antiperovskite Mg₃SbN, gap: HSE06, wavelength: 589, thickness: 500
functional: PBE with spin-orbit coupling, by independent particles and with the shift to HSE06's gap, where absorption reaches 1 per μm
remark: by direct transitions alone, 0.17 eV above the indirect gap
photon energy at which absorption reaches 1 per μm with spin-orbit coupling: 1.43 eV

TlBi₃O₄I₂ [Amm2], gap: HSE06, wavelength: 1550, thickness: 500
functional: PBE with spin-orbit coupling, by independent particles and with the shift to HSE06's gap, where absorption reaches 1 per μm
remark: by direct transitions alone, 0.40 eV above the indirect gap
photon energy at which absorption reaches 1 per μm with spin-orbit coupling: 2.34 eV